Simulation summary

Formula, Space group, System, Functional, Result
KCaCrO4F, Pna21, -, r²SCAN, atomic volume 18 Å³ per atom
BeGaAsTe, P3m1, -, r²SCAN+rVV10, formation energy per atom -0.4 eV/atom
LiMgAlF6, P312, -, "r²SCAN, from the elastic constants", polycrystalline longitudinal sound velocity 7.33 km/s; S-wave velocity VS of the polycrystalline aggregate 4.29 km/s; Debye temperature (TD) derived from the elastic tensor 661 K
KSbS2, C2/c, (203) surface, r²SCAN+rVV10, E_surf 0.3 J/m^2
La6Mg23Bi(100) surface, Fm-3m, -, r²SCAN, E_surf 0.8 J/m^2
FePt2ScO6, Cccm, -, r²SCAN+U, maximum atomic magnetic moment μ_max 3.97 Bohr magnetons; spontaneous magnetization 0.00 T; FM stabilisation energy against the most favourable competing order -8.4 meV per magnetic atom
alpha-CuGaO2, -, temperature: 300, Boltzmann equation in r²SCAN, "r²SCAN-calculated mean κph at 300 K 29.5 W/(m K); smallest eigenvalue of the κL tensor at 300 K (r2SCAN-BTE) 23.28 W/(m K); lattice thermal conductivity anisotropy ratio κ_max/κ_min at 300 K (BTE, r2SCAN) 1.80; mean phonon Γ/ω at 300 K (r2SCAN BTE) 1.70 %; relative coherence contribution to the lattice thermal conductivity at 300 K (BTE, r2SCAN) 0.48 %"
Nd3ON2, Immm, -, r²SCAN, polarised reflectance contrast ΔR at 633 nm 10 points; average interband ε2 from 800 to 2500 nm 1.3; spectrally averaged (700–1350 nm) volume-normalised absorption of a small nanosphere in water 39.7 μm² per μm³; spectrally averaged (400–700 nm) volume-normalised absorption of a small nanosphere in water 9.4 μm² per μm³
MgTc2B2, P4/mbm, -, r²SCAN, bulk modulus B 254 GPa
SnBi3Sb6, P1, -, r²SCAN+rVV10, mass per unit volume 7.63 g/cm3; E_compound − E_competing phases 16 meV atom⁻¹; E_coh per atom 2.78 eV/atom; DOS(EF) 0.27 per eV per atom
BiSbSe4, C2/m, -, r²SCAN+rVV10, atomic volume 28 Å³ per atom
RbNaMgSb, P4/nmm, -, "r²SCAN, from the optical spectrum", Drude plasma energy ħω_p 2.14 eV
Ag2ZnSiTe4, I-4, temperature: 300, "derived from AMSET without the carriers' screening of phonons (r²SCAN's bands fitted to HSE06's, with spin-orbit coupling), and from the phonons' Boltzmann equation (r²SCAN)", peak p-type ZT at 600 K with the lattice thermal conductivity scaled from 300 K 0.93
InAlSb2, Pna21, -, r²SCAN, high-frequency relative permittivity 11.52
Li2SiAs2, Fdd2, carriers: both, "HSE06 with spin-orbit coupling where it matters, at 300 K", HSE06 electron DOS mass 1.10 mₑ; hole density-of-states effective mass (HSE06) 0.58 mₑ
LiAgMgGeTe4, I-4, "gap: HSE06, wavelength: 248, thickness: 500", r²SCAN with independent particles and HSE06's gap, variation of the optical absorption onset with polarisation 0.05 eV; linear absorption coefficient at a wavelength of 248 nm 78.64 per μm; theoretical maximum solar cell efficiency for a film 500 nm thick 23.7 %; electronic contribution to the relative permittivity at the independent-particle level 7.25